Calculations on the (C(Si)–N(C)) defect complex in 3C-CSi [F-43m, No. 216] (3C structure, +1 charge state, C3v site symmetry) with HSE06 at r2SCAN's lattice yield a mean distance from C to 3 C neighbours (for the defect's C) of 1.529 Å and a mean distance from N to 3 Si neighbours (for the defect's N) of 1.785 Å.